First-principles data

* PbSnSSe(10-10) slab in #166, 6.0 Å film: HSE06 hybrid DFT calculated direct gap Eg,dir 1.190 eV
* LaInPo2(010) slab in #38, 8.9 Å film: GGA-PBEsol calculated direct gap Eg,dir 0.799 eV